When an O atom (bonded to 3 Zn at 1.86 to 1.90 Å) in amorphous Ga-Zn oxide (Ga:Zn = 2:1) (defect-free, quenched sample 3) is calculated with LAK on r2SCAN geometries (remark: such values missed their lab check; a learned potential made the glass), the ¹⁷O QCC (C_Q) is 5.14 MHz.

We ran r2SCAN on a complex of a substitutional carbon impurity at the oxygen site and a substitutional gallium impurity at the hafnium site in HfZrO4 (HZO) (space group Pc, monoclinic) (polar orthorhombic phase, Hf and Zr in alternate (001) planes, charge +1, at a 4-fold site of O, C1 symmetry, atom: the defect's C, with 2 O, 1 Ga and 2 Zr as neighbours) and found that its highest single-atom vibrational wavenumber with all other atoms frozen is 836 cm-1, its Einstein-oscillator wavenumber ν̃_E for one atom vibrating along its second-stiffest axis in an otherwise rigid lattice is 685 cm-1 and its single-atom vibrational frequency in the softest direction with all other atoms frozen is 589 cm-1.

We ran rev-vdW-DF2 on the band of the symmetric C-H stretch of CH3 bonded to Ir (one mode per cell) at the reacting site after the step GaMe3 → GaMe2* + Me* on clean Ir(111) surface (simulation cell of 1.0 nm²) (remark: not checked against measurements; the product may have lower forms) and found that its surface-normal component of the infrared intensity per cell is 2.6 km/mol.

When a complex of a substitutional zirconium impurity at the lanthanum site and a hydrogen interstitial in hexagonal lanthanum oxide (space group P-3m1, trigonal) (charge 0, on the O site with 4 La at 2.37 to 2.45 Å, atom: O with 1 Zr at 2.20 Å and 5 La at 2.62 to 3.24 Å, 2.2 Å from the defect) is calculated with PBEsol ΔSCF on r2SCAN geometries (remark: such values missed their lab check), the O 1s XPS chemical shift vs. the equivalent site in the defect-free crystal is 0.40 eV and the O 1s BE shift referenced to the mean over O sites in the pristine host is 0.14 eV.

We ran r2SCAN on r2SCAN+rVV10 geometries on an F atom (bonded to 2 Ga of the surface) of reacted NF3 (split into N2 (with N from the slab, on Ga) and 3 × F (on Ga)) on bare GaN(10-10) (coverage 1.01 per nm²) (remark: other products may be lower) and found that its Bader effective charge of fluorine in the ground state is -0.77 e, its Bader atomic charge q(F) in the core-hole final state, hole charge counted is -0.04 e and its Bader electrons gained by the adsorbate upon core-hole creation (overestimates the charge transfer) is 0.30.

We ran G0W0@ωB97X-D3(BJ)//ωB97X-D3(BJ) on gaseous Zr(OEt)4 (name: tetraethoxozirconium) (remark: not checked against measurements) and found that its IE of occupied level 7, numbered from the top with degenerate levels merged is 14.1 eV, its IE of occupied level 8, numbered from the top with degenerate levels merged is 15.4 eV, its IE of occupied level 9, numbered from the top with degenerate levels merged is 15.7 eV, its IE of occupied level 10, numbered from the top with degenerate levels merged is 15.7 eV, its IE of occupied level 11, numbered from the top with degenerate levels merged is 15.9 eV and its IE of occupied level 12, numbered from the top with degenerate levels merged is 20.0 eV.

We ran DD-r2SCAN on a substitutional vanadium impurity at the tin site in rutile tin dioxide (space group P42/mnm, tetragonal) (overall spin moment 0 μB when the defect charge is +1, 1 μB when it is 0) (remark: such barriers missed their lab check, and real ones can be far lower) and found that its height of the crossing point above the initial-state minimum in the configuration coordinate diagram, electron capture at q = +1 is 0.34 eV, its Marcus barrier for conduction-band electron capture by the +1 charge state is 0.54 eV, its classical hole capture barrier at charge 0 from the configuration coordinate diagram is 0.10 eV and its Marcus hole-capture barrier, q = 0 is 0.02 eV.

We ran rev-vdW-DF2 on the reaction MoH2(EtCp)2* → MoH2(cyclo[C(CHCH3)CHCHCHCH])(EtCp)* + H* on Mo(110) precovered with 9.1 NH per nm² (A = 1.75 nm²) (remark: the layer has a lower arrangement that the search missed; the layer rearranges into a higher form than its reference, and a lower one may exist) and found that its C–H distance in the transition state, breaking bond is 1.54 angstrom, its absolute value of the transition-state imaginary frequency, frozen slab is 881 cm-1, its q_Bader(ads) at the TS is -1.65 e and its ZPE correction to Ea,fwd is -0.14 eV.

We ran HSE06 ΔSCF on r2SCAN+rVV10 geometries on a C atom (in C5H3F6O2; bonded to 2 C and O) of reacted hexafluoroacetylacetone (enol) (turned into C5H3F6O2 (with H from the slab, on Si)) on H/Si(110) (1 ML, one H on each top Si) (areal coverage of 0.80 per square nanometer) (remark: not checked against measurements; other products may be lower; less sure, as electrons probably drifted into a level that the hole pulls down) and found that its C 1s BE shift from the C site in an isolated Hhfac molecule coordinated to O and 2 C (adjacent non-hydrogen atoms at 1.31, 1.36 and 1.52 Å) is -2.57 eV.

When the aqueous cleavage of the Si-O bond of SiF3-OHf(OH)3 (a cluster model of a silicate of Hf) by water (helped by H3PO4) (3 further explicit waters, etchant at 1 mol/L, associative path) is calculated with ωB97M-V/SMD//B3LYP-D4 (remark: this method missed its lab check; the metal has fewer neighbors than in many solids, so may react far more easily than its film; the metal may hold too few waters; forms with a further bridge, which can be much lower, were left out), the activation free energy at 25 °C (largest rise from the reactants or any earlier minimum, on or off the pathway) is 51.4 kJ mol⁻¹ and the log10 of the reaction rate per bond in 1/s from the Eyring equation at 25 °C with 1 M etchant is 3.8.

When Sc-substituted polar orthorhombic ZrO2 with Sc on 12.5% of cation sites and 3.12% of the O sites vacant to compensate it (biaxially strained (+2%) (001) film, single Zr28Sc4O62 SQS, coherent polarization reversal through the tetragonal structure) is calculated with r2SCAN+rVV10 (remark: the polar phase is strongly distorted; the tetragonal structure is distorted), the V‡ per cation site is 34.76 Å³ and the calculated E_gap (at the transition state) is 4.27 eV.

When the band of the O-H stretch of weakly hydrogen-bonded OH bonded to Si (the higher in wavenumber of 2 such; 3 modes per cell) at the reacting site before the step O-H* + HfI4 → O-HfI3* + HI on α-cristobalite SiO2(101) slab bearing 4.9 single silanols (≡Si-OH) per square nanometer of surface (simulation cell of 1.6 nm²) is calculated with PBEsol (remark: not checked against measurements; rough, from few k-points), the sum of the two in-plane components of the infrared intensity per cell is 1200 km/mol.

When cleavage of the Si–C bond in Si(OH)3-CH3, a molecular model of low-k organosilicate glass, by the F⁻ ion in water (6 additional explicit water molecules, 1 M etchant, associative mechanism) is calculated with LC-ωPBE-D3(BJ)/SMD//B3LYP-D4 (remark: this method missed its lab check; the change with temperature is unreliable), the log10 of the reaction rate per bond in 1/s from the Eyring equation at 80 °C with 1 M etchant is -12.9.

We ran r2SCAN ΔSCF on HSE06 geometries on a Ga atom (bonded to 3 N at 1.91 to 1.93 Å and 1 O at 2.03 Å; bonded to the added O; 1.0 Å into the GaN from the interface at the Ga face (0001) of GaN) at an N vacancy with added O (charge +1; 1.6 Å into the GaN from the interface at the Ga face (0001) of GaN) in a stack of fully strained Al0.25Ga0.75N on (0001) GaN (remark: atoms' shifts narrowly missed their lab check; one small model of the interface; the alloy is an ordered stand-in) and found that its ΔEB(Ga 2p) relative to the same atom in the defect-free system is 0.89 eV.

We ran r2SCAN molecular dynamics on the Si recoil in Si3N4 (silicon nitride) (β-Si3N4-type, 4 N neighbours, 182-atom cell, 0 K, knock-on launched along four-index [-0.54 0.06 0.49 -1], 34° off the nearest bond, miss distance 0.3 Å to the Si atom 3.0 Å ahead, single run at 97.2 eV recoil energy) and found that its PKA displacement at t = 36.7 fs is 3.76 angstrom, its PKA displacement at t = 55.52 fs is 4.11 angstrom, its PKA displacement at t = 82.2 fs is 3.72 angstrom, its PKA displacement at t = 123.4 fs is 3.01 angstrom, its PKA displacement at t = 184.29 fs is 3.09 angstrom and its PKA displacement at t = 275.06 fs is 3.65 angstrom.

When Pd in place of one Si atom 4.5 Å below the Si-terminated hexagonal MoSi2(10-11) surface is calculated with rev-vdW-DF2, the z(Pd) − z(top atoms of clean surface) is -4.53 angstrom, the off-site relaxation distance of palladium is 0.03 angstrom, the minimum Pd–Si interatomic distance is 2.49 angstrom, the minimum Pd–Mo interatomic distance is 2.68 angstrom, the Bader charge on Pd is -0.75 e and the maximum displacement of the host atoms is 0.17 angstrom.